{"formula": "clean W(110) surface", "case": "surface W atom (bonded to 10 W, and to 2 Cl of the adsorbate; 0.1 Å above the adsorbate-free surface's top heavy atom) beside the adsorbed product of the step WCl4* → WCl3* + Cl* (earlier: WCl5 dissociates at its bond to Cl), θ = 0.88 nm⁻²", "xc": "r2SCAN ΔSCF on r2SCAN+rVV10 geometries", "remark": "its lab check passed, but had no case like this; the product may have lower forms", "core-level W 4f7/2 binding energy (from the Fermi level, calibrated to one measured line) [eV]": 31.40, "core-level W 4f7/2 binding-energy shift (relative to the substrate's own line) [eV]": 0.01, "initial-state part of the W 4f7/2 shift (relative to the substrate's own line) [eV]": 0.23, "final-state (screening) part of the W 4f7/2 shift (relative to the substrate's own line) [eV]": -0.22}